DFT results

ZrTi2VN4 (F222), v(V)^{0}, 32-atom supercell, referenced to the pure elements
functional: PET-OMat-S (machine-learned potential)
E_f: 1.1 eV

Hf3Zr2TaN6 (P3m1), Ta(Hf)^{0} (site 3 of 3), 48-atom supercell, referenced to the pure elements
functional: r2SCAN+rVV10
E_f: 1.5 eV